Calculated properties

| formula | symmetry | functional | volume per atom [Å³ per atom] |
|---|---|---|---|
| LiV2Mo2O12As | P2_1/c, No. 14 | r2SCAN+rVV10 | 14.0 |